Q: What does PBEsol + Boltzmann transport with a constant mean free path give for B$_{4}$LuNi [Pbam] (r2SCAN structure, axes c < a < b) (remark: the same calculation in r2SCAN missed its lab check; the mean Hall coefficient's sign depends on the scattering that is assumed; so anisotropic that a polycrystal's value can lie far from the mean)?
A: The low-field ordinary Hall constant at 295 K for a field applied along the a direction (positive if hole-like) is -2.84 ×10⁻¹⁰ m³/C, the normal Hall coefficient at 295 K (low field along b, negative for n-type conduction) is -3.40 ×10⁻¹⁰ m³/C, the ordinary Hall coefficient R$_{0}$ in the low-field limit (T = 295 K, H ∥ c, negative for electrons) is 4.13 ×10⁻¹⁰ m³/C and the low-field ordinary Hall constant at 295 K, averaged over field directions (positive if hole-like) is -0.704 ×10⁻¹⁰ m³/C.

Q: What does LAK + Boltzmann transport with a constant mean free path give for HfRuGe [P-62m] (r2SCAN structure) (remark: the same calculation in r2SCAN missed its lab check; a component's sign depends on the scattering that is assumed; so anisotropic that a polycrystal's value can lie far from the mean)?
A: The low-field ordinary Hall constant at 295 K for a field applied along the a direction (positive if hole-like) is -2.81 ×10⁻¹⁰ m³/C, the ordinary Hall coefficient R$_{0}$ in the low-field limit (T = 295 K, H ∥ c, negative for electrons) is -20.6 ×10⁻¹⁰ m³/C and the low-field ordinary Hall constant at 295 K, averaged over field directions (positive if hole-like) is -8.74 ×10⁻¹⁰ m³/C.

Task: estimate the r2SCAN + Boltzmann transport with a constant relaxation time result for AlSiSr [P$\bar{6}$m2] (r2SCAN structure) (remark: this method missed its lab check on Hall coefficients for a constant mean free path; the mean Hall coefficient's sign depends on the scattering that is assumed).
Answer: low-field ordinary Hall constant at 295 K for a field applied along the a direction (positive if hole-like) 1.47 ×10⁻¹⁰ m³/C, ordinary Hall coefficient R$_{0}$ in the low-field limit (T = 295 K, H ∥ c, negative for electrons) -0.365 ×10⁻¹⁰ m³/C and low-field ordinary Hall constant at 295 K, averaged over field directions (positive if hole-like) 0.860 ×10⁻¹⁰ m³/C

Task: estimate the LAK + Boltzmann transport with a constant mean free path result for Rh$_{3}$Y [P6$_{3}$/mmc] (r2SCAN structure) (remark: the same calculation in r2SCAN missed its lab check).
Answer: low-field ordinary Hall constant at 295 K for a field applied along the a direction (positive if hole-like) -1.02 ×10⁻¹⁰ m³/C, ordinary Hall coefficient R$_{0}$ in the low-field limit (T = 295 K, H ∥ c, negative for electrons) 2.70 ×10⁻¹⁰ m³/C and low-field ordinary Hall constant at 295 K, averaged over field directions (positive if hole-like) 0.216 ×10⁻¹⁰ m³/C